L10 FePd (space group P4/mmm, no. 123) by revPBE (remark: doubtful: it includes the strain energy of another functional's geometry) -> energy relative to the CuPt type structure -73.35 meV/atom
TiMg (space group P4/mmm, no. 123) by r2SCAN+rVV10 (remark: doubtful: it includes the strain energy of another functional's geometry) -> energy relative to the CuPt type structure -42.97 meV/atom
AuAg (space group P-6m2, no. 187) by PBEsol (remark: doubtful: it includes the strain energy of another functional's geometry) -> energy relative to the CuPt type structure 4.02 meV/atom
NiCu (space group Cmmm, no. 65) by LAK (remark: doubtful: it includes the strain energy of another functional's geometry) -> energy relative to the CuPt type structure 45.81 meV/atom
RhCo (space group Pm-3m, no. 221) by PBEsol (remark: doubtful: it includes the strain energy of another functional's geometry) -> energy relative to the CuPt type structure 121.1 meV/atom
gamma-TiAl (space group P4/mmm, no. 123) by PBEsol (remark: doubtful: it includes the strain energy of another functional's geometry) -> energy relative to the CuPt type structure -223.6 meV/atom
TaAl (space group Pm-3m, no. 221) by PET-OMAD-S (machine-learned potential) -> energy relative to the CuPt type structure 163.6 meV/atom